formula, space group, case, method, remark, magnetization M [Bohr magnetons per atom]
tetragonal MgScTi4Co6, I4/mmm, -, PBEsol, -, 0.20
cubic Cs2RbCuF6, Fm-3m, -, PBEsol, -, 0.20
tetragonal La2FeIn, P4/mmm, -, PBEsol+SOC, -, 0.24
CaSc2FeSe6, R-3, -, HSE06, -, 0.47
tetragonal RuNiSi, P4/nmm, -, optB88-vdW, -, 0.23
cubic CrRh3, Pm-3m, +3.6% uniaxial strain along [111], r²SCAN+SOC, -, 0.44
tetragonal Ni3Pt4Cu, P4/mmm, -, r²SCAN+rVV10, -, 0.52
tetragonal Mn2FeAl3, P4/mmm, +1% biaxial strain in the (001) plane, PBEsol, -, 0.00
FeIr6Al, P4/mmm, spins up-up-down, PBEsol, -, 0.10
tetragonal Cr5Ir, P4/mmm, at 2 GPa, PBEsol+SOC, doubtful, 0.10
RhCo4Ga5, P4/mmm, -1% uniaxial strain along [001], BEEF-vdW, -, 0.09
rhombohedral Pt3Mn4, R3, -, PBEsol, not the ground state, 2.09